a (V_O + 2H) defect near the interface of SiO2 on the polar surfaces of GaN (1.4 Å deep in a-SiO2 on N-face GaN (000-1), interface 2) was studied in TASK (remark: one site in one model; a metastable level in HSE06; the passivant doesn't stay bonded at the defect; the defect moves or rebonds away from this site; includes a wider rearrangement of the stack; the same calculation in HSE06 missed its lab check), where its transition level above valence band of GaN (+3/+2) equals 0.66 eV.